DFT results

individual Y atom on the (100) surface of Ir by transition-state theory on r²SCAN+rVV10 (remark: this method missed its lab check on barriers) → single-path hopping rate in the most favorable direction at 25 °C 2.9 s⁻¹, single-path hopping rate in the most favorable direction at 100 °C 720 s⁻¹, single-path hopping rate in the most favorable direction at 250 °C 380000 s⁻¹, single-path hopping rate in the most favorable direction at 400 °C 1.2e+07 s⁻¹
individual S atom on the (100) surface of Ag by transition-state theory on r²SCAN+rVV10 (remark: this method missed its lab check on barriers) → single-path hopping rate in the most favorable direction at 25 °C 0.033 s⁻¹, single-path hopping rate in the most favorable direction at 100 °C 22 s⁻¹, single-path hopping rate in the most favorable direction at 250 °C 37000 s⁻¹, single-path hopping rate in the most favorable direction at 400 °C 2.2e+06 s⁻¹
individual Ga atom on the (110) surface of Cu by transition-state theory on RPBE with r²SCAN+rVV10's prefactor (remark: the same calculation in r2SCAN+rVV10 missed its lab check on barriers) → single-path hopping rate in the most favorable direction at 25 °C 8.1e+08 s⁻¹, single-path hopping rate in the most favorable direction at 100 °C 4e+09 s⁻¹, single-path hopping rate in the most favorable direction at 250 °C 2.5e+10 s⁻¹, single-path hopping rate in the most favorable direction at 400 °C 6.7e+10 s⁻¹